Computed values

1. La4Cu3Ge (Pmm2), (001)-plane biaxial strain: +1.6%: PBEsol mean density of states in a window of roughly ±0.2 eV centred on EF 1.129 states/eV per atom, energy relative to the unstrained structure 1.328 meV per atom, half-trace of the in-plane stress tensor (compression negative) 0.438 GPa
2. BaMg2Zn2 (Cmmm): r2SCAN+SOC (remark: doubtful) mean density of states in a window of roughly ±0.2 eV centred on EF 0.554 states/eV per atom
3. CoPt3 (C2/m): r2SCAN mean density of states in a window of roughly ±0.2 eV centred on EF 0.936 states/eV per atom, mean Fermi speed 3.831 10⁵ m/s, spin polarization P close to the Fermi level -35.97 %, largest atomic spin magnetic moment 2.235 Bohr magnetons; vs expt.: CoPt3 (L1_2 ordered, Pm-3m): ordered moment 1.64 μB (for Co, bulk, chemically ordered, polarized neutron scattering)
4. Hg5STe4 (R3m): PBEsol mean density of states in a window of roughly ±0.2 eV centred on EF 0.061 states/eV per atom, isotropic shear modulus μ (Hill approximation) 13.59 GPa, VRH Young's modulus 36.96 GPa, elastic tensor component C11 66.36 GPa, elastic tensor component C12 33.99 GPa, elastic tensor component C13 30.47 GPa